First-principles data

compound, space group, functional, V/N [Å³/atom]
TaRu4Al3 intermetallic, No. 47, r2SCAN, 14